formula  system  method  remark  bond length d(O-Si) [Å]  interatomic distance of the O-V bond (substrate to adsorbate) [Å]
α-cristobalite SiO2(101) slab with single (Q3) silanols at a coverage of 4.9 nm⁻²  surface O atom (bonded to Si, and to V of the adsorbate; 0.3 Å below the adsorbate-free surface's top heavy atom) beside the adsorbed product of the step O-VO(OiPr)2* + H → O-VO(OiPr)* + iPrOH (earlier: VO(OiPr)3 binds at O-H and loses OiPr as iPrOH), surface coverage 0.61 nm⁻²  r2SCAN+rVV10  the product may have lower forms  1.60  1.85